Formula  Symmetry  Functional  Volume-specific absorption cross-section σ_abs/V of a small sphere in H₂O (400–700 nm) [μm²/μm³]  Volume-specific absorption cross-section σ_abs/V of a small sphere in H₂O (700–1350 nm) [μm²/μm³]
TaW3  Fm-3m  r²SCAN  12  4.4
MgPd14Sn  P4/mmm  r²SCAN  18  3.7
Sc3In3TiS8  R-3m  r²SCAN  7.9  2.4
MgPd2Sn2  Pmmn  r²SCAN  22  4.9